When HgBr$_{2}$ (#36) is calculated with r²SCAN+rVV10, the Hg 5d orbital occupancy per atom is 9.9, the occupied Hg 5d band center relative to the valence band maximum is -5.58 eV, the Br 4p orbital occupancy per atom is 5.5 and the occupied Br 4p band center relative to the valence band maximum is -1.51 eV.

When Fe$_{3}$ZnC (#166) is calculated with r2SCAN, the bulk modulus K is 161 GPa.